First-principles data

Q: What does r2SCAN + T-matrix and Boltzmann transport give for Be on Zn's site in ZnInGaO4 (R3m) (ordered model, neutral, 1e20 defects/cm³, averaged over directions) (remark: this method missed its lab check; the real, disordered material conducts heat much less well)?
A: The phonon thermal conductivity at 300 K with mean free paths limited to 20 nm by boundary scattering is 5.18 W/m·K, the phonon thermal conductivity at 300 K with mean free paths limited to 100 nm by boundary scattering is 9.09 W/m·K and the phonon thermal conductivity at 300 K with mean free paths limited to 1000 nm by boundary scattering is 15.6 W/m·K.

Q: What does HSE06 (partly with r2SCAN force constants) + T-matrix and Boltzmann transport give for Ta incorporated on the Ga sublattice (Ta<sub>Ga</sub>) in wurtzite gallium mononitride (direction-averaged, q = +2, n<sub>def</sub> = 1e20 cm⁻³, carrier-phonon scattering not included) (remark: the same calculation in r2SCAN missed its lab check on dopants that give free carriers; from a small supercell, whose images affect the defect strongly)?
A: The lattice thermal conductivity at 300 K with defect scattering from the mass difference only is 118 W/m·K.

Q: What does r2SCAN + T-matrix and Boltzmann transport give for Al incorporated on the C sublattice (Al<sub>C</sub>) in 4H-carborundum (hexagonal C position in the 4H lattice, charge q = +1, 2 unpaired e⁻, free-carrier scattering omitted, defects at 1E20/cm3) (remark: this method missed its lab check on dopants that give free carriers; the defect's scattering is probably a little low; leaves out scattering by the defect's spin or reorientation)?
A: The 300 K lattice thermal conductivity k<sub>⊥c</sub> is 163 W/m·K and the κ<sub>L</sub> ∥ c at 300 K is 151 W/m·K.

Task: estimate the HSE06 (partly with r2SCAN force constants) + T-matrix and Boltzmann transport result for the Fe interstitial (Fe<sub>i</sub>) in beta-gallia (charge state +1, 3 unpaired electrons, free-carrier scattering neglected, defect concentration 1 × 10²⁰ cm⁻³, directionally averaged) (remark: the same calculation in r2SCAN missed its lab check on dopants that give free carriers; the defect's scattering is probably a little low; leaves out scattering by the defect's spin or reorientation; rough, as an atom is too loosely held to be harmonic).
Answer: LTC at 300 K with the defect modelled as massless and altering only the interatomic force constants 13.3 W/m·K

Q: What does PBEsol (partly with r2SCAN force constants) + T-matrix and Boltzmann transport give for the H interstitial (H<sub>i</sub>) in cubic aluminium arsenide (defect charge -1, carrier-phonon scattering not included) (remark: the same calculation in r2SCAN missed its lab check on dopants that give free carriers; the defect's scattering is probably a little low)?
A: The lattice contribution to the thermal conductivity at 300 K with 1 × 10¹⁷ defects per cm³ is 70.4 W/m·K, the lattice thermal conductivity at 300 K for a defect concentration of 1 × 10¹⁸ cm⁻³ is 68.9 W/m·K, the phonon thermal conductivity at 300 K and a defect density of 1 × 10¹⁹ cm⁻³ is 58.6 W/m·K, the lattice thermal conductivity at 300 K for a defect concentration of 1 × 10²⁰ cm⁻³ is 32.1 W/m·K and the lattice thermal conductivity at 300 K for a defect concentration of 1 × 10²¹ cm⁻³ is 12.6 W/m·K.

Task: estimate the PBEsol (partly with r2SCAN force constants) + T-matrix and Boltzmann transport result for Ni incorporated on the Al sublattice (Ni<sub>Al</sub>) in α-aluminium oxide (net charge +1 per defect, number density 1 x 10^20/cm^3, scattering by free charge carriers excluded) (remark: the same calculation in r2SCAN missed its lab check on dopants that give free carriers; the defect's scattering is probably a little low).
Answer: 300 K lattice thermal conductivity k<sub>⊥c</sub> 33.0 W/m·K and κ<sub>L</sub> ∥ c at 300 K 33.6 W/m·K

Task: estimate the PBEsol (partly with r2SCAN force constants) + T-matrix and Boltzmann transport result for interstitial Zn in C (Fd-3m) (neutral, 1e20 defects/cm³) (remark: the same calculation in r2SCAN missed its lab check; from a small supercell, whose images affect the defect strongly).
Answer: phonon thermal conductivity at 300 K with mean free paths limited to 20 nm by boundary scattering 57.7 W/m·K, phonon thermal conductivity at 300 K with mean free paths limited to 100 nm by boundary scattering 134 W/m·K and phonon thermal conductivity at 300 K with mean free paths limited to 1000 nm by boundary scattering 223 W/m·K

Q: What does r2SCAN + T-matrix and Boltzmann transport give for Si incorporated on the N sublattice (Si<sub>N</sub>) in cubic boron nitride (net charge -1 per defect, number density 1 x 10^20/cm^3, scattering by free charge carriers excluded) (remark: this method missed its lab check on dopants that give free carriers; the defect's scattering is probably a little low)?
A: The lattice thermal conductivity at 300 K with defect scattering from force-constant changes only is 577 W/m·K.

Task: estimate the r2SCAN + T-matrix and Boltzmann transport result for P incorporated on the Hf sublattice (P<sub>Hf</sub>) in monoclinic hafnium dioxide (P2<sub>1</sub>/c, monoclinic) (orientational average, P in an off-center position, net defect charge +1, free-carrier scattering omitted) (remark: this method missed its lab check on dopants that give free carriers; the defect's scattering is probably a little low; the host's anharmonic force constants fit less well than usual).
Answer: lattice contribution to the thermal conductivity at 300 K with 1 × 10¹⁷ defects per cm³ 13.0 W/m·K, lattice thermal conductivity at 300 K for a defect concentration of 1 × 10¹⁸ cm⁻³ 12.9 W/m·K, phonon thermal conductivity at 300 K and a defect density of 1 × 10¹⁹ cm⁻³ 12.2 W/m·K, lattice thermal conductivity at 300 K for a defect concentration of 1 × 10²⁰ cm⁻³ 8.77 W/m·K and lattice thermal conductivity at 300 K for a defect concentration of 1 × 10²¹ cm⁻³ 3.98 W/m·K

Q: What does HSE06 (partly with r2SCAN force constants) + T-matrix and Boltzmann transport give for Sn incorporated on the P sublattice (Sn<sub>P</sub>) in 3C-gallium monophosphide (net charge -1 per defect, number density 1 x 10^20/cm^3, scattering by free charge carriers excluded) (remark: the same calculation in r2SCAN missed its lab check on dopants that give free carriers)?
A: The lattice thermal conductivity at 300 K with defect scattering from the mass difference only is 49.3 W/m·K.

Q: What does PBEsol (partly with r2SCAN force constants) + T-matrix and Boltzmann transport give for B incorporated on the Sn sublattice (B<sub>Sn</sub>) in rutile tin(IV) oxide (P4<sub>2</sub>/mnm, tetragonal) (charge state -1, off-site B (interstitial–vacancy-like), free-carrier scattering neglected, defect concentration 1×10²⁰ cm⁻³, directionally averaged) (remark: the same calculation in r2SCAN missed its lab check on dopants that give free carriers)?
A: The lattice thermal conductivity at 300 K with defect scattering from the mass difference only is 32.7 W/m·K.

Q: What does r2SCAN + T-matrix and Boltzmann transport give for the C interstitial (C<sub>i</sub>) in cubic boron monophosphide (q = +1, 1 unpaired spin, defect density 1e20 cm⁻³, without phonon-carrier scattering) (remark: this method missed its lab check on dopants that give free carriers; leaves out scattering by the defect's spin or reorientation)?
A: The phonon thermal conductivity at 300 K with mean free paths limited to 20 nm by boundary scattering is 27.0 W/m·K, the phonon thermal conductivity at 300 K with mean free paths limited to 100 nm by boundary scattering is 59.9 W/m·K and the phonon thermal conductivity at 300 K with mean free paths limited to 1000 nm by boundary scattering is 106 W/m·K.